DFT results

Q: What does r²SCAN give for HfRhIrSn (F-43m)?
A: The electronic density of states N(E_F) with SO coupling is 0.37 per eV per atom.